AFQMC on cohesion (with the RPA's size correction) run on magnesium thioaluminate (MgAl2S4) (I-4) finished: AFQMC atomization energy per atom = 4.422 eV per atom, correlation fraction of the cohesive energy (E_coh^corr/E_coh) = 31 %
AFQMC on cohesion (with the RPA's size correction) run on TiSn(BO3)2 (R-3) finished: AFQMC atomization energy per atom = 6.163 eV per atom, correlation fraction of the cohesive energy (E_coh^corr/E_coh) = 35 %